{"compound": "a Ge dangling bond (backed by two Si and one Ge) near the interface of SiO2 on relaxed Si0.25Ge0.75(001)", "system": "0.9 Å into the Si0.25Ge0.75 from interface 1, total charge 0, reaction: Ge• + H2O → Ge-OH + H", "method": "RPBE", "remark": "one path at one site in one model; the released atom ends up bonded, not free; the products have a lower arrangement; not checked against measurements", "final-state energy relative to the isolated neutral dangling bond and gas-phase H2O [eV]": 0.89}
{"compound": "C_2O≡Si• center near the SiO2/3C-SiC(001) interface", "system": "0.8 Å into the 3C-SiC from interface 1, total charge 0, reaction: Si• + H2O → Si-OH + H", "method": "HISS", "remark": "one path at one site in one model; the bonds that change differ from those named; the products have a lower arrangement; not checked against measurements", "final-state energy relative to the isolated neutral dangling bond and gas-phase H2O [eV]": 1.49}